Computed values

With r2SCAN meta-GGA, we obtain for Al5Li3 (P2/m, no. 10) a mean distance from the Li site to its 12 nearest neighbours of 2.830 Å.